the aqueous reaction SiF3-NHSiH3 + F⁻ (Si–N cleavage, SiN_x cluster model) (microsolvated by 4 extra waters, 1 mol/L etchant, associative route) was studied in LC-ωPBE-D3(BJ)/SMD//B3LYP-D4 (remark: this method missed its lab check), where its G_rel of the reactant complex (RC) at 25 °C, with the infinitely separated reactants set to zero equals 18.1 kJ mol⁻¹, its relative Gibbs energy of TS1 (Si-F formation, 25 °C, separated reactants taken as zero) equals 23.9 kJ mol⁻¹, its Gibbs energy change from the separated reactants to the first intermediate (adduct) at 25 °C equals -30.3 kJ mol⁻¹, its Gibbs free energy change ΔG on going from the separated reactants to the second TS (Si–O bond formation) at 25 °C equals 5.2 kJ mol⁻¹, its Gibbs free energy of the second intermediate (adduct) relative to the separated reactants at 25 °C equals -2.2 kJ mol⁻¹ and its G(TS3, 2 H transfers) − ΣG(isolated reactants) at 25 °C equals 8.9 kJ mol⁻¹.
Within ωB97M-V/C-PCM//B3LYP-D4, the aqueous cleavage of the Si-O bond of Si(CH2NH2)(OH)2-OSiH3 (a cluster model of a low-k film or a silane's monolayer) by water (helped by H3PO4) (3 further explicit waters, etchant at 1 mol/L, associative path) (remark: this method missed its lab check) is found to have a G_rel of the reactant complex (RC) at 25 °C, with the infinitely separated reactants set to zero of -22.8 kJ mol⁻¹, a relative Gibbs energy of TS1 (Si-O formation, 25 °C, separated reactants taken as zero) of 14.6 kJ mol⁻¹, a Gibbs energy change from the separated reactants to the first intermediate (adduct) at 25 °C of 14.4 kJ mol⁻¹, a ΔG(separated reactants → TS2) at 25 °C (H transfer) of 29.1 kJ mol⁻¹, a Gibbs free energy of the second intermediate (adduct) relative to the separated reactants at 25 °C of 18.9 kJ mol⁻¹ and a free energy of the third transition state (Si-O bond breaking with hydrogen transfer) with respect to the isolated reactants at 25 °C of 25.1 kJ mol⁻¹.
the aqueous cleavage of the Si-N bond of Si(NH2)2(OH)-NHSiH3 (a cluster model of silicon nitride) by water (1 further explicit water, in pure water, associative path) was studied in PBE0-D3(BJ)/SMD//B3LYP-D4 (remark: this method missed its lab check), where its G_rel of the reactant complex (RC) at 25 °C, with the infinitely separated reactants set to zero equals 5.9 kJ mol⁻¹, its Gibbs free energy of the first transition state (Si-O bond formation and 2 H transfers) relative to the separated reactants at 25 °C equals 66.8 kJ mol⁻¹, its Gibbs energy change from the separated reactants to the first intermediate (adduct) at 25 °C equals -8.1 kJ mol⁻¹, its Gibbs free energy of the second intermediate (adduct) relative to the separated reactants at 25 °C equals 40.8 kJ mol⁻¹, its ΔG(INT3, adduct) vs. separated reactants at 25 °C equals 32.8 kJ mol⁻¹ and its fourth transition-state free energy with respect to infinitely separated reactants (silicon–nitrogen bond cleavage, 25 °C) equals 35.1 kJ mol⁻¹.
Within ωB97M-V/C-PCM//B3LYP-D4, cleavage of the Si–Sb bond between SiF3 and SbH2 by HF2⁻ (aq), cluster model of antimony-doped Si (microsolvated by 3 extra waters, 1 mol/L etchant, associative route) (remark: this method missed its lab check) is found to have a G_rel of the reactant complex (RC) at 25 °C, with the infinitely separated reactants set to zero of 27.5 kJ mol⁻¹, a relative Gibbs energy of TS1 (Si-F formation, 25 °C, separated reactants taken as zero) of 28.2 kJ mol⁻¹, a Gibbs energy change from the separated reactants to the first intermediate (adduct) at 25 °C of -12.7 kJ mol⁻¹, a free energy of the second transition state (Si–F bond formation and hydrogen transfer) with respect to the isolated reactants at 25 °C of 4.9 kJ mol⁻¹, a Gibbs free energy of the second intermediate (adduct) relative to the separated reactants at 25 °C of -5.5 kJ mol⁻¹ and a G(Int3) − G(separated reactants) at 25 °C (Int3: bond cleaved, new group on the centre) of -23.0 kJ mol⁻¹.
the aqueous cleavage of the Si-C bond of Si(OSiH3)(OH)2-CH3 (a cluster model of a low-k organosilicate) by F⁻ with NH4⁺ (3 further explicit waters, etchant at 1 mol/L, its parts already together, associative path) was studied in r²SCAN-D4/SMD//B3LYP-D4 (remark: this method missed its lab check), where its G_rel of the reactant complex (RC) at 25 °C, with the infinitely separated reactants set to zero equals 11.5 kJ mol⁻¹, its relative Gibbs energy of TS1 (Si-F formation, 25 °C, separated reactants taken as zero) equals 52.1 kJ mol⁻¹, its Gibbs energy of the addition intermediate at 25 °C measured from the isolated reactants equals 37.9 kJ mol⁻¹, its Gibbs free energy change ΔG on going from the separated reactants to the second TS (Si–C scission and hydrogen transfer) at 25 °C equals 151.0 kJ mol⁻¹ and its relative free energy of the product complex (PC) at 25 °C, with the sum of the isolated reactants set to zero equals -76.5 kJ mol⁻¹.
Within DLPNO-CCSD(T)/CBS//B3LYP-D4 plus ωB97M-V/SMD solvation, the silicon nitride wet-etch step in which water, aided by NH3, cleaves the Si-N bond of the model cluster Si(NH2)(OH)2-NH2 in aqueous solution (microsolvated by 3 extra waters, 1 mol/L etchant, associative route) (remark: this method missed its lab check) is found to have a G_rel of the reactant complex (RC) at 25 °C, with the infinitely separated reactants set to zero of 26.1 kJ mol⁻¹, a free energy of TS1 (Si–O formation with H transfer) relative to the isolated reactants at 25 °C of 58.3 kJ mol⁻¹, a Gibbs energy change from the separated reactants to the first intermediate (adduct) at 25 °C of 26.1 kJ mol⁻¹, a Gibbs free energy of the second intermediate (adduct) relative to the separated reactants at 25 °C of 1.9 kJ mol⁻¹, a free energy at 25 °C of the third activated complex (cleavage of the Si-N bond) with the separated reactants taken as zero of 12.3 kJ mol⁻¹ and a relative free energy of the product complex (PC) at 25 °C, with the sum of the isolated reactants set to zero of -33.4 kJ mol⁻¹.
Within ωB97M-V/SMD//B3LYP-D4, the bond-breaking attack of HF with H3O⁺ on the Si–Si bond of the Si model cluster SiH2F-SiH3 in water (explicit solvation by 3 extra waters, 1 molar etchant in preassociated form, associative channel) (remark: this method missed its lab check) is found to have a G_rel of the reactant complex (RC) at 25 °C, with the infinitely separated reactants set to zero of 34.1 kJ mol⁻¹, a Gibbs energy of the addition intermediate at 25 °C measured from the isolated reactants of 42.4 kJ mol⁻¹, a ΔG(TS2) vs. separated reactants (Si-Si breaks, H transfer, 25 °C) of 115.5 kJ mol⁻¹ and a relative free energy of the product complex (PC) at 25 °C, with the sum of the isolated reactants set to zero of -97.2 kJ mol⁻¹.
the aqueous cleavage of the Ge-Si bond of GeH2(SiH3)-SiH3 (a cluster model of SiGe) by water (2 further explicit waters, in pure water, direct path with no adduct) was studied in PBE0-D3(BJ)/SMD//B3LYP-D4 (remark: this method missed its lab check), where its G_rel of the reactant complex (RC) at 25 °C, with the infinitely separated reactants set to zero equals 21.9 kJ mol⁻¹, its relative free energy of the TS (Ge-O formation, Ge-Si cleavage and H transfer, separated reactants = 0, 25 °C) equals 201.6 kJ mol⁻¹ and its relative free energy of the product complex (PC) at 25 °C, with the sum of the isolated reactants set to zero equals 45.4 kJ mol⁻¹.
Within r²SCAN-D4/SMD//B3LYP-D4, the aqueous cleavage of the Ge-Ge bond of Ge(GeH3)3-GeH3 (a cluster model of germanium) by F⁻ with NH4⁺ (3 extra explicit H2O, [preassociated etchant] = 1 M, direct route, no adduct) (remark: this method missed its lab check) is found to have a G_rel of the reactant complex (RC) at 25 °C, with the infinitely separated reactants set to zero of 28.1 kJ mol⁻¹, a relative Gibbs energy ΔG of the intermediate (bond cleaved, incoming group bound to the central atom, 25 °C, separated reactants as zero) of 145.2 kJ mol⁻¹, a ΔG(separated reactants → TS2) at 25 °C (H transfer) of 164.7 kJ mol⁻¹ and a relative free energy of the product complex (PC) at 25 °C, with the sum of the isolated reactants set to zero of 80.0 kJ mol⁻¹.
aqueous-phase HF2⁻ attack cleaving the Ti–N linkage of the TiF3-NHTi(OH)3 cluster representing an oxidized titanium nitride surface (pathway with the entering group first bound to the metal, at 1 M etchant with 3 more explicit waters) was studied in LC-ωPBE-D3(BJ)/SMD//B3LYP-D4 (remark: this method missed its lab check; includes the metal's uptake of water; the metal may hold too few waters; forms with a further bridge, which can be much lower, were left out), where its G_rel of the reactant complex (RC) at 25 °C, with the infinitely separated reactants set to zero equals -83.1 kJ mol⁻¹, its free energy of TS1 (Ti–F formation with H transfer) relative to the isolated reactants at 25 °C equals -44.0 kJ mol⁻¹, its intermediate free energy referenced to the free reactants (bond not yet broken, entering group other than water bonded to the metal, 25 °C) equals -112.9 kJ mol⁻¹, its Gibbs free energy change ΔG on going from the separated reactants to the second TS (Ti–N scission) at 25 °C equals -55.4 kJ mol⁻¹ and its relative free energy of the product complex (PC) at 25 °C, with the sum of the isolated reactants set to zero equals -196.6 kJ mol⁻¹.
Within r²SCAN-D4/SMD//B3LYP-D4, the aqueous cleavage of the Si-C bond of Si(OH)3-C6H5 (a cluster model of a low-k film, as made or after a plasma) by HF (3 further explicit waters, etchant at 1 mol/L, direct path with no adduct) (remark: this method missed its lab check) is found to have a G_rel of the reactant complex (RC) at 25 °C, with the infinitely separated reactants set to zero of 5.5 kJ mol⁻¹, a G(TS1) − G(separated reactants) for H transfer at 25 °C of 101.7 kJ mol⁻¹, a Gibbs free energy of the intermediate (bond intact) relative to the separated reactants at 25 °C of 84.6 kJ mol⁻¹, a Gibbs energy of the second transition state relative to the separated reactants (Si-F forms and Si-C breaks, 25 °C) of 109.0 kJ/mol and a relative free energy of the product complex (PC) at 25 °C, with the sum of the isolated reactants set to zero of -103.2 kJ mol⁻¹.
Within LC-ωPBE-D3(BJ)/SMD//B3LYP-D4, the aqueous cleavage of the Ti-N bond of Ti(OOH)(OH)2-NHTi(OH)3 (a cluster model of titanium nitride in peroxide) by acid hydrolysis with H3O⁺ (3 further explicit waters, etchant at 1 mol/L, hydrolysis) (remark: this method missed its lab check; includes the metal's uptake of water; the metal may hold too few waters; forms with a further bridge, which can be much lower, were left out) is found to have a G_rel of the reactant complex (RC) at 25 °C, with the infinitely separated reactants set to zero of -29.3 kJ mol⁻¹, a Gibbs free energy of activation for Ti–N bond cleavage at 25 °C relative to the separated reactants of 2.8 kJ mol⁻¹ and a relative free energy of the product complex (PC) at 25 °C, with the sum of the isolated reactants set to zero of -100.6 kJ mol⁻¹.
Within LC-ωPBE-D3(BJ)/SMD//B3LYP-D4, hydrolytic cleavage of the silicon–oxygen bond of the SiO2 model compound Si(OSiH3)(OH)2-OSiH3 by H2O in an aqueous medium (microsolvated by 6 additional waters, in pure water, associative channel) (remark: this method missed its lab check) is found to have a G_rel of the reactant complex (RC) at 25 °C, with the infinitely separated reactants set to zero of 11.9 kJ mol⁻¹, a Gibbs energy change from the separated reactants to the first intermediate (adduct) at 25 °C of 72.1 kJ mol⁻¹, a ΔG(separated reactants → TS2) at 25 °C (H transfer) of 74.3 kJ mol⁻¹, a Gibbs free energy of the second intermediate (adduct) relative to the separated reactants at 25 °C of 68.1 kJ mol⁻¹ and a relative free energy of the product complex (PC) at 25 °C, with the sum of the isolated reactants set to zero of 25.2 kJ mol⁻¹.
the aqueous cleavage of the Si-Si bond of SiH(NH2)2-SiH3 (a cluster model of silicon-rich nitride) by water (3 further explicit waters, in pure water, associative path) was studied in PBE0-D3(BJ)/SMD//B3LYP-D4 (remark: this method missed its lab check), where its G_rel of the reactant complex (RC) at 25 °C, with the infinitely separated reactants set to zero equals 9.8 kJ mol⁻¹, its Gibbs free energy of the first transition state (Si-O bond formation and 2 H transfers) relative to the separated reactants at 25 °C equals 65.1 kJ mol⁻¹, its Gibbs energy change from the separated reactants to the first intermediate (adduct) at 25 °C equals -8.4 kJ mol⁻¹, its ΔG(separated reactants → TS2) at 25 °C (H transfer) equals 15.9 kJ mol⁻¹, its Gibbs free energy of the second intermediate (adduct) relative to the separated reactants at 25 °C equals -4.2 kJ mol⁻¹ and its Gibbs free energy of TS3 (Si-O bond formation) relative to the separated reactants at 25 °C equals 35.4 kJ mol⁻¹.
the acid-hydrolytic rupture of the Si–N linkage of Si(OH)3-NHSiH3 (a molecular model of silicon nitride) by H3O⁺ in aqueous media (no added explicit waters, c(etchant) = 1 mol dm⁻³, via an associative pathway) was studied in r²SCAN-D4/SMD//B3LYP-D4 (remark: this method missed its lab check; with so few waters the separated reactants lie too high, so the etchant seems too reactive), where its G_rel of the reactant complex (RC) at 25 °C, with the infinitely separated reactants set to zero equals -33.9 kJ mol⁻¹, its Gibbs energy of the addition intermediate at 25 °C measured from the isolated reactants equals -27.6 kJ mol⁻¹, its Gibbs free energy change ΔG on going from the separated reactants to the second TS (Si–N scission) at 25 °C equals 20.0 kJ mol⁻¹ and its relative free energy of the product complex (PC) at 25 °C, with the sum of the isolated reactants set to zero equals -93.3 kJ mol⁻¹.
Within r²SCAN-D4/SMD//B3LYP-D4, Si–N bond cleavage in the silicon nitride cluster model Si(OH)3-NHSi(OH)3 by HF with HCl in aqueous solution (explicit solvation by 3 extra waters, 1 molar etchant in preassociated form, associative channel) (remark: this method missed its lab check) is found to have a G_rel of the reactant complex (RC) at 25 °C, with the infinitely separated reactants set to zero of 1.4 kJ mol⁻¹, a free energy of TS1 (Si–F formation with H transfer) relative to the isolated reactants at 25 °C of 8.9 kJ mol⁻¹, a Gibbs energy of the addition intermediate at 25 °C measured from the isolated reactants of -33.2 kJ mol⁻¹, a Gibbs free energy change ΔG on going from the separated reactants to the second TS (Si–N scission) at 25 °C of -23.2 kJ mol⁻¹ and a relative free energy of the product complex (PC) at 25 °C, with the sum of the isolated reactants set to zero of -83.1 kJ mol⁻¹.
NH3-promoted Si–O hydrolysis in water of Si(CH3)2(OH)-OSiH3 (a cluster model of low-k organosilicate glass) (microsolvated by 3 extra waters, 1 mol/L etchant, associative route) was studied in PBE0-D3(BJ)/SMD//B3LYP-D4 (remark: this method missed its lab check), where its G_rel of the reactant complex (RC) at 25 °C, with the infinitely separated reactants set to zero equals 16.5 kJ mol⁻¹, its Gibbs energy of the addition intermediate at 25 °C measured from the isolated reactants equals 78.7 kJ mol⁻¹, its Gibbs free energy change ΔG on going from the separated reactants to the second TS (Si–O scission) at 25 °C equals 80.7 kJ mol⁻¹ and its relative free energy of the product complex (PC) at 25 °C, with the sum of the isolated reactants set to zero equals 19.3 kJ mol⁻¹.
Within r²SCAN-D4/SMD//B3LYP-D4, aqueous Si-C hydrolysis of low-k OSG (cluster model Si(OH)3-CH3) (direct pathway with no adduct intermediate, in pure water, 2 extra water molecules treated explicitly) (remark: this method missed its lab check) is found to have a G_rel of the reactant complex (RC) at 25 °C, with the infinitely separated reactants set to zero of 6.8 kJ mol⁻¹, a Gibbs energy of the transition state relative to the separated reactants (Si-O forms, Si-C breaks and 3 H transfers, 25 °C) of 192.0 kJ mol⁻¹ and a relative free energy of the product complex (PC) at 25 °C, with the sum of the isolated reactants set to zero of -82.9 kJ mol⁻¹.
Within ωB97M-V/SMD//B3LYP-D4, the aqueous oxidation of the Si-H bond of Si-H at a corner of a ten-atom cage cut from silicon and capped with H, as on a (111) face (a cluster model of silicon) by H2SO5 (one-step oxidation mechanism, with 3 additional explicit waters, etchant as a preformed complex at 1 M) (remark: this method missed its lab check) is found to have a G_rel of the reactant complex (RC) at 25 °C, with the infinitely separated reactants set to zero of 25.9 kJ mol⁻¹ and a relative free energy of the product complex (PC) at 25 °C, with the sum of the isolated reactants set to zero of -396.0 kJ mol⁻¹.
the wet-etch step in which aqueous NH2O⁻ cleaves the SiC or SiCO model cluster SiF3-CH2SiH3 at the Si-C bond (microsolvated by 3 extra waters, 1 mol/L etchant, associative route) was studied in DLPNO-CCSD(T)/CBS//B3LYP-D4 plus ωB97M-V/SMD solvation (remark: this method missed its lab check), where its G_rel of the reactant complex (RC) at 25 °C, with the infinitely separated reactants set to zero equals 29.8 kJ mol⁻¹, its Gibbs energy change from the separated reactants to the first intermediate (adduct) at 25 °C equals -46.6 kJ mol⁻¹, its Gibbs free energy change ΔG on going from the separated reactants to the second TS (Si–O bond formation) at 25 °C equals -3.1 kJ mol⁻¹, its Gibbs free energy of the second intermediate (adduct) relative to the separated reactants at 25 °C equals -10.2 kJ mol⁻¹, its G(TS3, 3 H transfers) − ΣG(isolated reactants) at 25 °C equals 40.1 kJ mol⁻¹ and its ΔG(INT3, adduct) vs. separated reactants at 25 °C equals -10.5 kJ mol⁻¹.
Within ωB97M-V/C-PCM//B3LYP-D4, the reaction SiH(OH)(SiH2)5 + HF2⁻ in water that cleaves the ring Si-Si bond SiH(OH)-SiH2 (cluster model of amorphous silicon) (microsolvated by 3 extra waters, 1 mol/L etchant, associative route) (remark: this method missed its lab check) is found to have a G_rel of the reactant complex (RC) at 25 °C, with the infinitely separated reactants set to zero of 25.4 kJ mol⁻¹, a Gibbs free energy of the first transition state (Si-F bond formation and 2 H transfers) relative to the separated reactants at 25 °C of 49.3 kJ mol⁻¹, a Gibbs energy change from the separated reactants to the first intermediate (adduct) at 25 °C of 36.7 kJ mol⁻¹, a relative Gibbs energy of TS2 (Si-Si cleavage, 25 °C, separated reactants = 0) of 51.4 kJ mol⁻¹, a relative Gibbs energy ΔG of INT2 (bond cleaved, incoming group bound to the central atom, 25 °C, separated reactants as zero) of 46.5 kJ mol⁻¹ and a G(TS3, 3 H transfers) − ΣG(isolated reactants) at 25 °C of 51.4 kJ mol⁻¹.
the aqueous oxidation of the Si-H bond of SiH2(CH3)-H (a cluster model of hydrogen-rich SiC or SiCO) by peracetic acid (3 extra explicit H2O, [etchant] = 1 M, multistep oxidation pathway) was studied in LC-ωPBE-D3(BJ)/SMD//B3LYP-D4 (remark: this method missed its lab check), where its G_rel of the reactant complex (RC) at 25 °C, with the infinitely separated reactants set to zero equals 21.0 kJ mol⁻¹, its relative Gibbs energy of TS1 (Si-O formation, 25 °C, separated reactants taken as zero) equals 125.8 kJ mol⁻¹, its Gibbs energy of the addition intermediate at 25 °C measured from the isolated reactants equals 118.3 kJ mol⁻¹, its G(TS2) − G(separated reactants) for H–O bond making, Si–H and O–O bond breaking and H transfer at 25 °C equals 157.3 kJ mol⁻¹ and its relative free energy of the product complex (PC) at 25 °C, with the sum of the isolated reactants set to zero equals -409.9 kJ mol⁻¹.
the HF2⁻-induced splitting of the Si–N bond of the water-solvated silicon nitride cluster Si(NH2)3-NH2 (no added explicit waters, c(etchant) = 1 mol dm⁻³, via an associative pathway) was studied in DLPNO-CCSD(T)/CBS//B3LYP-D4 plus ωB97M-V/SMD solvation (remark: this method missed its lab check; with so few waters the separated reactants lie too high, so the etchant seems too reactive), where its G_rel of the reactant complex (RC) at 25 °C, with the infinitely separated reactants set to zero equals 19.6 kJ mol⁻¹, its relative Gibbs energy of TS1 (Si-F formation, 25 °C, separated reactants taken as zero) equals 72.9 kJ mol⁻¹, its Gibbs energy change from the separated reactants to the first intermediate (adduct) at 25 °C equals 0.3 kJ mol⁻¹, its Gibbs free energy of the second intermediate (adduct) relative to the separated reactants at 25 °C equals 0.6 kJ mol⁻¹, its Gibbs free energy change ΔG on going from the separated reactants to the second TS (Si–N scission) at 25 °C equals 25.8 kJ mol⁻¹ and its relative free energy of the product complex (PC) at 25 °C, with the sum of the isolated reactants set to zero equals -47.8 kJ mol⁻¹.
B–O bond scission by H3PO4(aq) in the B(OH)2-OSi(OH)3 cluster model of borosilicate glass (microsolvated by 4 extra waters, 1 mol/L etchant, associative route) was studied in ωB97M-V/C-PCM//B3LYP-D4 (remark: this method missed its lab check), where its G_rel of the reactant complex (RC) at 25 °C, with the infinitely separated reactants set to zero equals 10.3 kJ mol⁻¹, its relative Gibbs energy of TS1 (B-O formation, 25 °C, separated reactants taken as zero) equals 29.5 kJ mol⁻¹, its Gibbs energy change from the separated reactants to the first intermediate (adduct) at 25 °C equals 33.3 kJ mol⁻¹, its ΔG(separated reactants → TS2) at 25 °C (H transfer) equals 55.3 kJ mol⁻¹, its Gibbs free energy of the second intermediate (adduct) relative to the separated reactants at 25 °C equals 48.8 kJ mol⁻¹ and its free energy at 25 °C of the third activated complex (cleavage of the B-O bond) with the separated reactants taken as zero equals 54.8 kJ mol⁻¹.
the aqueous cleavage of the Si-N bond of SiCl(OH)2-NHSiH3 (a cluster model of nitride with leftover Cl) by F⁻ with NH4⁺ (explicit solvation by 3 extra waters, 1 molar etchant in preassociated form, associative channel) was studied in ωB97M-V/C-PCM//B3LYP-D4 (remark: this method missed its lab check), where its G_rel of the reactant complex (RC) at 25 °C, with the infinitely separated reactants set to zero equals 5.8 kJ mol⁻¹, its relative Gibbs energy of TS1 (Si-F formation, 25 °C, separated reactants taken as zero) equals 27.4 kJ mol⁻¹, its Gibbs energy change from the separated reactants to the first intermediate (adduct) at 25 °C equals -18.9 kJ mol⁻¹, its ΔG(separated reactants → TS2) at 25 °C (H transfer) equals 46.5 kJ mol⁻¹, its Gibbs free energy of the second intermediate (adduct) relative to the separated reactants at 25 °C equals 7.1 kJ mol⁻¹ and its TS3 free energy referenced to the free reactants (H transfer, 25 °C) equals 15.3 kJ mol⁻¹.
Within r²SCAN-D4/SMD//B3LYP-D4, the reaction SiH(OH)(SiH2)5 + OH⁻ in water that cleaves the ring Si-Si bond SiH(OH)-SiH2 (cluster model of amorphous silicon) (microsolvated by 3 extra waters, 1 mol/L etchant, associative route) (remark: this method missed its lab check) is found to have a G_rel of the reactant complex (RC) at 25 °C, with the infinitely separated reactants set to zero of -21.6 kJ mol⁻¹, a relative Gibbs energy of TS1 (Si-O formation, 25 °C, separated reactants taken as zero) of 35.7 kJ mol⁻¹, a Gibbs energy change from the separated reactants to the first intermediate (adduct) at 25 °C of 6.3 kJ mol⁻¹, a relative Gibbs energy of TS2 (Si-Si cleavage, 25 °C, separated reactants = 0) of 14.6 kJ mol⁻¹, a relative Gibbs energy ΔG of INT2 (bond cleaved, incoming group bound to the central atom, 25 °C, separated reactants as zero) of -14.6 kJ mol⁻¹ and a TS3 free energy referenced to the free reactants (H transfer, 25 °C) of -18.5 kJ mol⁻¹.
Within PBE0-D3(BJ)/SMD//B3LYP-D4, the aqueous cleavage of the Si-N bond of SiF3-NHSiF3 (a cluster model of silicon nitride) by HF (3 further explicit waters, etchant at 1 mol/L, associative path) (remark: this method missed its lab check) is found to have a G_rel of the reactant complex (RC) at 25 °C, with the infinitely separated reactants set to zero of 24.2 kJ mol⁻¹, a Gibbs free energy of the first transition state (Si-F bond formation and 2 H transfers) relative to the separated reactants at 25 °C of 28.1 kJ mol⁻¹, a Gibbs energy change from the separated reactants to the first intermediate (adduct) at 25 °C of -20.3 kJ mol⁻¹, a Gibbs free energy change ΔG on going from the separated reactants to the second TS (Si–O bond formation) at 25 °C of 16.7 kJ mol⁻¹, a Gibbs free energy of the second intermediate (adduct) relative to the separated reactants at 25 °C of 15.4 kJ mol⁻¹ and a ΔG(INT3, adduct) vs. separated reactants at 25 °C of -29.8 kJ mol⁻¹.
hydrolytic cleavage of the silicon–germanium bond of the SiGe model compound Si(OH)3-Ge(GeH3)3 by H2O in an aqueous medium (microsolvated by 3 additional waters, in pure water, associative channel) was studied in ωB97M-V/C-PCM//B3LYP-D4 (remark: this method missed its lab check), where its G_rel of the reactant complex (RC) at 25 °C, with the infinitely separated reactants set to zero equals 9.9 kJ mol⁻¹, its relative Gibbs energy of TS1 (Si-O formation, 25 °C, separated reactants taken as zero) equals 62.6 kJ mol⁻¹, its Gibbs energy change from the separated reactants to the first intermediate (adduct) at 25 °C equals 61.0 kJ mol⁻¹, its Gibbs free energy change ΔG on going from the separated reactants to the second TS (Si–Ge scission) at 25 °C equals 59.1 kJ mol⁻¹, its relative Gibbs energy ΔG of INT2 (bond cleaved, incoming group bound to the central atom, 25 °C, separated reactants as zero) equals 47.2 kJ mol⁻¹ and its TS3 free energy referenced to the free reactants (H transfer, 25 °C) equals 68.3 kJ mol⁻¹.
Within ωB97M-V/C-PCM//B3LYP-D4, the aqueous oxidation of the Ge-H bond of Ge(SiH3)3-H (a SiGe cluster model) by H2O2 with F⁻ (one-step oxidation mechanism, with 3 additional explicit waters, etchant as a preformed complex at 1 M) (remark: this method missed its lab check) is found to have a G_rel of the reactant complex (RC) at 25 °C, with the infinitely separated reactants set to zero of 30.6 kJ mol⁻¹ and a relative free energy of the product complex (PC) at 25 °C, with the sum of the isolated reactants set to zero of -312.5 kJ mol⁻¹.
OH⁻ attack on a Si(OH)2F-GeH3 cluster representing SiGe with Si–Ge bond rupture in aqueous medium (microsolvated by 3 extra waters, 1 mol/L etchant, associative route) was studied in ωB97M-V/C-PCM//B3LYP-D4 (remark: this method missed its lab check), where its G_rel of the reactant complex (RC) at 25 °C, with the infinitely separated reactants set to zero equals -28.6 kJ mol⁻¹, its relative Gibbs energy of TS1 (Si-O formation, 25 °C, separated reactants taken as zero) equals 14.5 kJ mol⁻¹, its Gibbs energy change from the separated reactants to the first intermediate (adduct) at 25 °C equals -29.9 kJ mol⁻¹, its Gibbs free energy change ΔG on going from the separated reactants to the second TS (Si–Ge scission) at 25 °C equals -27.6 kJ mol⁻¹, its relative Gibbs energy ΔG of INT2 (bond cleaved, incoming group bound to the central atom, 25 °C, separated reactants as zero) equals -59.4 kJ mol⁻¹ and its TS3 free energy referenced to the free reactants (H transfer, 25 °C) equals -42.9 kJ mol⁻¹.
Within r²SCAN-D4/SMD//B3LYP-D4, the attack of two HF molecules in water that cleaves the Si–O bond of Si(OSiH3)(OH)2-OH (a molecular model of SiO2) (explicit solvation by 3 extra waters, 1 molar etchant in preassociated form, associative channel) (remark: this method missed its lab check) is found to have a G_rel of the reactant complex (RC) at 25 °C, with the infinitely separated reactants set to zero of 13.8 kJ mol⁻¹, a free energy of TS1 (Si–F formation with H transfer) relative to the isolated reactants at 25 °C of 51.8 kJ mol⁻¹, a Gibbs energy change from the separated reactants to the first intermediate (adduct) at 25 °C of 30.1 kJ mol⁻¹, a Gibbs free energy of TS2 (3 H transfers) relative to the separated reactants at 25 °C of 32.4 kJ mol⁻¹, a Gibbs free energy of the second intermediate (adduct) relative to the separated reactants at 25 °C of 15.2 kJ mol⁻¹ and a ΔG(INT3, adduct) vs. separated reactants at 25 °C of 21.3 kJ mol⁻¹.
the aqueous cleavage of the Si-Si bond of SiH(OSiH3)(SiH3)-SiH3 (a cluster model of silicon's native oxide) by water (helped by NH3) (microsolvated by 3 extra waters, 1 mol/L etchant, associative route) was studied in LC-ωPBE-D3(BJ)/SMD//B3LYP-D4 (remark: this method missed its lab check), where its G_rel of the reactant complex (RC) at 25 °C, with the infinitely separated reactants set to zero equals 32.7 kJ mol⁻¹, its free energy of TS1 (Si–O formation with H transfer) relative to the isolated reactants at 25 °C equals 41.7 kJ mol⁻¹, its Gibbs energy change from the separated reactants to the first intermediate (adduct) at 25 °C equals 37.6 kJ mol⁻¹, its relative Gibbs energy of TS2 (Si-Si cleavage, 25 °C, separated reactants = 0) equals 64.2 kJ mol⁻¹, its relative Gibbs energy ΔG of INT2 (bond cleaved, incoming group bound to the central atom, 25 °C, separated reactants as zero) equals 54.3 kJ mol⁻¹ and its TS3 free energy referenced to the free reactants (H transfer, 25 °C) equals 54.8 kJ mol⁻¹.